Simulation summary

Calculations on the TaNb<sub>9</sub>(101) surface [#123] (thickness t = 6.4 Å) with r2SCAN+D3(BJ) yield an electronic density of states near the Fermi level (within about 0.2 eV) of 1.155 states/eV per atom.

With HSE06 hybrid DFT, we obtain for the V<sub>4</sub>C<sub>2</sub>PS(11-20) surface [#187] (thickness t = 7.6 Å) (remark: doubtful: it includes the strain energy of another functional's geometry) a specific surface energy of 2.17 J/m2.